First-principles data

## vapor-phase elimination of atomic Br from MoO2Br to give MoO2
PBE0-D3(BJ)//ωB97X-D3(BJ) results
remark: not checked against measurements
bond dissociation energy at 0 K: 3.92 eV

## clean W(110), reaction Hf(MeCp)2Me(OMe) → Hf(MeCp)2(OMe)* + Me* (Hf(MeCp)2Me(OMe) = methoxo(methyl)bis(methylcyclopentadienyl)hafnium) at a full inhibitor layer of pyridine (bound by pyridine → C5H4N* + ½ H2; 4.7 per nm²), less one molecule per cell,, 10 Pa gas pressure, 1.48 nm² cell
transition-state theory on rev-vdW-DF2//r²SCAN+rVV10 results
remark: not checked against measurements; with estimated vibrations
log10 of the rate constant of the reaction from the adsorbed state in s⁻¹ (250 °C): -8.1

## dissociative electron attachment to gas-phase TaH2F2 yielding TaH2F⁻ + F
B2GP-PLYP-D3(BJ)//ωB97X-D3(BJ) results
remark: not checked against measurements; a ground state's spin is unsure
thermochemical threshold energy at 0 K: 6.12 eV

## gas-phase reaction Cu(hfac)2 → Cu(hfac) + hfac, hfac: hexafluoroacetylacetonato
r²SCAN-D4//PBE0-D3(BJ) results
remark: not checked against measurements
bond dissociation enthalpy at 298 K: 347.7 kJ/mol

## threefold-coordinated Ga atom with one dangling bond and three N neighbours, near the interface between SiO2 and the polar faces of GaN, 0.7 Å into the GaN from interface 1, the Ga face, (0001), of GaN against SiO2, total charge 0, reaction: Ga• + H2 → Ga-H + H
RPBE results
remark: one path at one site in one model; the released atom ends up bonded, not free; not checked against measurements
reverse barrier: 0.55 eV

## monoclinic zirconium dioxide, C(O), charge +3, spin 1/2, on the O site with 3 Zr at a mean 2.09 Å, about C1 symmetry, nucleus: Zr with 6 O at 2.06 to 2.21 Å and 1 C at 2.33 Å, 2.33 Å from the atom with the most spin
PBEsol on HSE06 geometries results
quadrupole coupling eQVzz/h of ⁹¹Zr: 37.6 MHz
net spin on the atom (in its Voronoi cell): 0.112 electrons

## gaseous Ta(OMe)2, name: dimethoxotantalum
ωB97M-V//ωB97X-D3(BJ) results
remark: a ground state's spin is unsure
electronic energy of the quartet relative to the doublet: 0.34 eV

## non-crystalline In–Ga–Zn oxide with [In]:[Ga]:[Zn] = 2:1:1, O atom (neighbours Zn at 1.92 Å (which has 4 O), Zn at 2.08 Å (4 O), In at 2.14 Å (5 O), In at 2.15 Å (5 O); 3.33 Å from the defect) at an O vacancy (charge +2; the missing O was bonded to 3 In and 1 Zn; nearest metals Zn at 2.1 Å, In at 2.2 Å, In at 2.8 Å, In at 2.9 Å and Ga at 3.1 Å), smeared by 1 eV, energy axis anchored to the peak position measured for ZnO
LAK with a full core hole on r²SCAN geometries results
remark: such values missed their lab check; a learned potential made the glass; includes a lasting rearrangement of the glass
onset of the O K-edge absorption (where the cross-section reaches 0.25 Mb): 531.40 eV
centroid of the O K-edge absorption (over 528 to 548 eV): 538.60 eV
peak energy of the O K-edge absorption (1st of 4 peaks): 534.5 eV
peak energy of the O K-edge absorption (2nd of 4 peaks): 539.1 eV
peak energy of the O K-edge absorption (3rd of 4 peaks): 541.5 eV
peak energy of the O K-edge absorption (4th of 4 peaks): 544.8 eV

## TiN(111) covered by 2/3 ML O + 1/3 ML OH, both on the N sites that continue the bulk lattice, O atom (bonded to C and Hf; accepting an H bond from O; one of 4 alike) of intact adsorbed Hf(OMe)4, 1.08 nm⁻² coverage
RPBE ΔSCF on r²SCAN+rVV10 geometries results
remark: its lab check passed, but had no case like this; an idealized termination; the hole is probably overscreened in this small cell
core-level O 1s binding energy (from the Fermi level, calibrated to one measured line): 532.68 eV

## HF on amorphous InGaZnO4 with 6.9 OH/nm², 0.86 intact molecules per nm²
rev-vdW-DF2//r²SCAN+rVV10 results
remark: not checked against measurements; one small patch, and a learned potential made the glass; the surface is metastable, as it has a lower form; at best metastable, as a reacted form is lower in r2SCAN+rVV10; a bond of the surface opens
adsorption energy (negative if bound): -0.93 eV

## gas-phase reaction SbBr3 + HF → SbFBr2 + HBr
transition-state theory on r²SCAN-D4//PBE0-D3(BJ) results
remark: not checked against measurements; the barrier from the reactants' complex may be much higher
log10 of the rate per molecule in s⁻¹ under 100 Pa of the co-reactant (200 °C): -1.6
log10 of the rate per molecule in s⁻¹ under 100 Pa of the co-reactant (300 °C): -0.8
log10 of the rate per molecule in s⁻¹ under 100 Pa of the co-reactant (400 °C): -0.2

## t-HfO2 (100) slab in vacuum (P42/nmc, 4 cation layers), clean slab, indexed to a 3.6 × 3.6 × 5.2 Å bulk cell
HSE06 on r²SCAN+rVV10 geometries results
remark: not checked against measurements; the film left that phase as it relaxed, and what it became depends on the search; the k-mesh can miss a band edge
ionisation energy (mean of both faces): 6.77 eV
electron affinity (mean of both faces): 1.47 eV
theoretical band gap (counting any surface states): 5.29 eV